Calculated properties

infinite-layer SrCuO2 [P4/mmm, tetragonal] was studied in DFT (PBEsol), where its DOS within ~0.4 eV of EF equals 0.213 states/eV per atom.
Within DFT (PBEsol), a substitutional W impurity at the Ti site (W_Ti) in TiTaNb [P3m1, trigonal] (1/9 substitution) is found to have a DOS within ~0.4 eV of EF of 1.420 states/eV per atom.
Within LAK, Li substituting for Ni in wolframite-type NiMoO4 [P2/c] (25% Li) (remark: not the ground state) is found to have a total spin magnetic moment of the cell of 5 μB and a largest on-site spin moment of 1.480 μB.
Within MGGAC, a neutral vacant Ti site (Va_Ti) (site 3 of 3) in ordered Zr0.5Ti1.5CS [P3m1, trigonal] (supercell size: 32 atoms) is found to have a DOS within ~0.4 eV of EF of 0.319 states/eV per atom.
Within PBEsol+DMFT, the Sr2FeAuO6 (11-20) surface [R-3, rhombohedral] (film 8.4 angstroms in thickness) (remark: not the ground state) is found to have a maximum dynamically screened moment of a d shell in the paramagnetic state of 3.106 μB and a maximum instantaneous local moment of a d shell of 3.352 μB.
Within HSE12s, Ti4Ru5Al [P4/mmm, tetragonal] is found to have a DOS within ~0.4 eV of EF of 0.198 states/eV per atom, a Voigt–Reuss–Hill shear modulus of 134.8 GPa, a Young's modulus (Voigt–Reuss–Hill average) of 342.5 GPa, an elastic stiffness c11 of 491.1 GPa, an elastic stiffness c12 of 130.1 GPa and an elastic stiffness c13 of 128.3 GPa.
Within rVV10, a sheet of ZrVSe4 [P2/m] (1 layer) is found to have a formation energy from the elements of -0.82 eV atom⁻¹.
Within DFT (PBEsol), the zirconium(IV) telluride (001) surface [C2/m, monoclinic] (film 14.5 angstroms in thickness) is found to have an E_vac − EF of 4.49 eV.
Sc3MnRu2 [P4/mmm] was studied in vdW-DF2, where its total magnetic moment per atom equals 0.45 μB per atom.
CdGaAsS [R3m, rhombohedral] was studied in DFT (PBEsol), where its orientationally averaged effective hole mass (harmonic average) equals 0.095 m0, its Voigt–Reuss–Hill shear modulus equals 29.49 GPa, its Young's modulus (Voigt–Reuss–Hill average) equals 76.83 GPa, its elastic stiffness c11 equals 108.7 GPa and its elastic stiffness c12 equals 42.39 GPa.
A substitutional Al impurity at the Ge site (Al_Ge) (next to 2 Ge and 2 Sn) in Sn5Ge5Si2 [Pm, monoclinic] (1/10 substitution) was studied in r²SCAN+SOC, where its DOS within ~0.4 eV of EF equals 0.149 states/eV per atom.
CuC4NH3I [P-1, triclinic] was studied in mBEEF (remark: doubtful: it includes the strain energy of another functional's geometry), where its formation energy from the elements equals -0.09 eV atom⁻¹.
Within DFT-LDA, TaReSi [P-62m, hexagonal] (remark: doubtful: it includes the strain energy of another functional's geometry) is found to have a formation energy from the elements of -0.49 eV atom⁻¹.
Within r²SCAN+D3(BJ), a neutral Te interstitial (Te_i) in TiMo3S6Te2 [P1, triclinic] (supercell size: 24 atoms) (remark: doubtful: the cells may differ in a second way, such as a distortion that only some of them made, so their differences needn't come from the stated change) is found to have a DOS within ~0.4 eV of EF of 0.336 states/eV per atom.
Within r²SCAN+SOC, the YZr5N6 (010) surface [C2/m, monoclinic] (film 4.9 angstroms in thickness) (remark: doubtful: it includes the strain energy of another functional's geometry) is found to have an E_surf of 3.17 J m-2.
The (10-10) surface of Sc3Ru2IrAl3 [P-62m] (17.6 Å film) was studied in N12, where its DOS within ~0.2 eV of EF equals 0.615 states/eV per atom.
Within r²SCAN+rVV10, the MnCo5Ga6 (001) surface [Immm, orthorhombic] (film 6.0 angstroms in thickness) (remark: doubtful) is found to have a DOS within ~0.2 eV of EF of 0.343 states/eV per atom, a spin polarisation in the vicinity of the Fermi level of -0.26 % and a largest on-site spin moment of 3.599 μB.
Ba2UCuO6 [I4/m, tetragonal] was studied in r2SCAN meta-GGA, where its computed VBM–CBM gap equals 1.17 eV.
Within DFT-LDA, the (010) surface of Sc2S3 [Fddd] (7.7 Å film) is found to have a CBM depth below vacuum of 4.67 eV.
the ordered In0.5Ga0.5O (10-10) surface [R-3m, rhombohedral] (film 3.5 angstroms in thickness) was studied in r2SCAN meta-GGA, where its E_vac − EF equals 5.27 eV.
A two-dimensional structure of niobium(IV) sulfide [P-6m2, hexagonal] (2-layer-thick film) was studied in v2-sregTM, where its E_vac − EF equals 6.23 eV.
Within r2SCAN meta-GGA, the BaY3Ru (001) surface [Pmma, orthorhombic] (film 6.6 angstroms in thickness) is found to have an E_vac − EF of 2.65 eV.
Li4S3OH4 [Pm, monoclinic] was studied in r2SCAN meta-GGA, where its formation energy from the elements equals -1.06 eV atom⁻¹.
Within r2SCAN meta-GGA, W substituting for Co in Mn2CoAl [F-43m] (25% W) (remark: doubtful) is found to have a unit-cell parameter a of 5.965 Å, an average nearest-neighbor distance at the 8-coordinate dopant site of 2.647 Å and a change in cell volume per atom of 2.996 %.